Calculated properties

In_Hf point defect close to the interface of amorphous HfO2 on amorphous In3GaZn2O8, d = 1.2 Å from interface 1 into a-HfO2, local coordination 6 × O | HISS (remark: one site in one model; the glass itself may hold the carrier; the same calculation in HSE06 missed its lab check) | (0/-1) charge transition level above the a-In3GaZn2O8 VBM: 0.25 eV
interstitial O near the interface of amorphous Al2O3 on amorphous In3GaZn2O8, 2.3 Å into the amorphous Al2O3 from interface 1, bonded to 2 O at charge +2, bonded to 1 Al + 1 In + 1 Zn at charge -2 | r²SCAN (remark: one site in one model; the glass itself may hold the carrier; the defect moves or rebonds away from this site; its depth differs with its charge; the same calculation in HSE06 missed its lab check) | (0/-2) charge transition level above the a-In3GaZn2O8 VBM: 0.91 eV